Simulation summary

Task: estimate the hybrid DFT (HSE06) result for L12 TaRh3 (Pm-3m) (remark: doubtful: it includes the strain energy of another functional's geometry).
Answer: ΔEf -0.81 eV per atom

Task: estimate the DFT-PBEsol result for Fe2PtAl3 (P4/mmm).
Answer: ΔEf -0.60 eV per atom

Task: estimate the DFT-PBEsol result for Sr6Te3S2Se (No. 5).
Answer: ΔEf -1.90 eV per atom

Task: estimate the hybrid DFT (HSE06) result for Y3GaSe6 (Cmc21).
Answer: ΔEf -1.79 eV per atom

Task: estimate the PET-MAD-S 1.6 (machine-learned potential) result for RbCuZnS2 (No. 67).
Answer: ΔEf -0.95 eV per atom

Task: estimate the BEEF-vdW result for Au8Ga3Sn2 (C2/m) (remark: doubtful: it includes the strain energy of another functional's geometry).
Answer: ΔEf -0.03 eV per atom

Q: What does DFT-PBEsol give for V4C2PS (No. 187)?
A: The ΔEf is -0.83 eV per atom.

Task: estimate the hybrid DFT (HSE06) result for YAgS2 (No. 10).
Answer: ΔEf -1.55 eV per atom

Task: estimate the DFT-PBEsol result for ordered Na0.25Li0.75O (No. 12).
Answer: ΔEf -1.35 eV per atom

Task: estimate the BEEF-vdW result for Sr2HgAsSb (No. 36) (remark: doubtful: it includes the strain energy of another functional's geometry).
Answer: ΔEf -0.79 eV per atom

Q: What does optB86b-vdW give for SnGeSi4 (No. 119) (remark: doubtful: it includes the strain energy of another functional's geometry)?
A: The ΔEf is 0.09 eV per atom.

Q: What does MACE-MPA-0 (machine-learned potential) give for UNi3Pt2 (No. 44)?
A: The ΔEf is -0.37 eV per atom.

Q: What does MACE-MPA-0 (machine-learned potential) give for MnPd3Au2Ni6 (No. 25)?
A: The ΔEf is 0.07 eV per atom.

Q: What does hybrid DFT (HSE06) give for LiNbO2 (lithium niobite) (No. 160)?
A: The ΔEf is -2.47 eV per atom.

Q: What does TM give for LaIr (No. 194) (remark: doubtful: it includes the strain energy of another functional's geometry)?
A: The ΔEf is -0.51 eV per atom.

Q: What does DFT-PBEsol give for Pd6CdGa (No. 187)?
A: The ΔEf is -0.34 eV per atom.

Task: estimate the DFT (r2SCAN) result for Al2S2Se (No. 109).
Answer: ΔEf -1.18 eV per atom

Q: What does PET-OMAD-S (machine-learned potential) give for Nb3CN2 (No. 189)?
A: The ΔEf is -1.03 eV per atom.

Q: What does r²SCAN+SOC give for Sc6RhAs2 (No. 189) (remark: doubtful: it includes the strain energy of another functional's geometry)?
A: The ΔEf is -0.97 eV per atom.

Task: estimate the hybrid DFT (HSE06) result for ordered BeSnP0.5As1.5 (No. 5).
Answer: ΔEf -0.27 eV per atom

Q: What does r²SCAN+SOC give for TiTa (No. 65) (remark: doubtful: it includes the strain energy of another functional's geometry)?
A: The ΔEf is 0.09 eV per atom.

Task: estimate the SevenNet-l3i5+D3(BJ) (machine-learned potential) result for a two-dimensional structure of tetragonal antiperovskite Li2HOCl (number of layers: 1).
Answer: ΔEf -1.63 eV per atom

Q: What does DFT-PBEsol give for Zr3TiN (No. 12)?
A: The ΔEf is -0.80 eV per atom.

Task: estimate the hybrid DFT (HSE06) result for EuCa2SnPb3 (C2/c) (remark: doubtful: it includes the strain energy of another functional's geometry).
Answer: ΔEf -0.48 eV per atom

Task: estimate the DFT (r2SCAN) result for VMoTaO6 (No. 113).
Answer: ΔEf -2.60 eV per atom

Task: estimate the SOGGA result for Fe4CoNi11 (No. 123) (remark: doubtful: it includes the strain energy of another functional's geometry).
Answer: ΔEf -0.07 eV per atom

Q: What does rev-vdW-DF2 give for a sheet of Ge2SSe (Pmc21) (1 layer)?
A: The ΔEf is -0.19 eV per atom.

Q: What does BEEF-vdW give for LaAu2In (No. 194) (remark: doubtful: it includes the strain energy of another functional's geometry)?
A: The ΔEf is -0.66 eV per atom.

Q: What does rev-vdW-DF2 give for Sn4O3Se3Te2 (No. 6)?
A: The ΔEf is -0.62 eV per atom.

Q: What does rVV10 give for Ti4Co2Al5 (P2/m)?
A: The ΔEf is -0.41 eV per atom.

Task: estimate the hybrid DFT (HSE06) result for CsF2 (No. 139) (remark: doubtful: it includes the strain energy of another functional's geometry).
Answer: ΔEf -1.53 eV per atom

Task: estimate the hybrid DFT (HSE06) result for ordered Ba1.5Sr0.5CuSi2O7 (No. 8).
Answer: ΔEf -2.71 eV per atom